Calculated properties

Crystal  Space group  Method  Remark  Result
Y11Nb3O24  P1  r2SCAN  signs depend on the cell's orientation  EO coefficient r31 -1.19 pm/V; EO coefficient r42 -0.93 pm/V; EO coefficient r12 0.74 pm/V; EO coefficient r63 -0.68 pm/V; EO coefficient r52 -0.67 pm/V; EO coefficient r13 0.63 pm/V
NaVO2F2  P2_1, No. 4  r2SCAN  signs depend on the cell's orientation  EO coefficient r22 63.8 pm/V; EO coefficient r12 5.50 pm/V; EO coefficient r61 1.70 pm/V; EO coefficient r52 -1.68 pm/V; EO coefficient r32 1.24 pm/V; EO coefficient r43 -1.23 pm/V
BiScS3  R3c, No. 161  r2SCAN  signs depend on the cell's orientation  EO coefficient r13 5.29 pm/V; EO coefficient r33 4.87 pm/V; EO coefficient r22 4.20 pm/V; EO coefficient r51 3.28 pm/V
ordered HgSn0.5Si0.5P2  I-4, No. 82  r2SCAN  signs depend on the cell's orientation  EO coefficient r63 -5.43 pm/V; EO coefficient r41 -4.91 pm/V; EO coefficient r51 0.96 pm/V; EO coefficient r13 0.68 pm/V
SrMg3SnN4  Cm, No. 8  r2SCAN  signs depend on the cell's orientation  EO coefficient r31 6.27 pm/V; EO coefficient r53 3.70 pm/V; EO coefficient r11 2.94 pm/V; EO coefficient r62 -2.64 pm/V; EO coefficient r33 -1.74 pm/V; EO coefficient r21 1.16 pm/V
ordered Ba0.5Ca1.5Si5O3N6  P1, No. 1  r2SCAN  signs depend on the cell's orientation  EO coefficient r31 0.82 pm/V; EO coefficient r53 0.62 pm/V; EO coefficient r52 0.50 pm/V; EO coefficient r51 -0.48 pm/V; EO coefficient r33 -0.39 pm/V; EO coefficient r63 0.36 pm/V
P2Te2O9  Cc, No. 9  r2SCAN  signs depend on the cell's orientation  EO coefficient r33 4.15 pm/V; EO coefficient r51 -1.02 pm/V; EO coefficient r62 -0.98 pm/V; EO coefficient r31 -0.56 pm/V; EO coefficient r21 -0.43 pm/V; EO coefficient r23 -0.34 pm/V
MgZnSnF6  P312, No. 149  r2SCAN  signs depend on the cell's orientation  EO coefficient r22 0.55 pm/V; EO coefficient r41 -0.18 pm/V